DFT results

Within HSE, Si7C in Pm (at 5 GPa) is found to have a density of states within about 0.2 eV of the Fermi level of 0.027 states/eV per atom.
Within MS1, Sc2Bi2TeSe in P4mm is found to have a density of states within about 0.2 eV of the Fermi level of 0.147 states/eV per atom.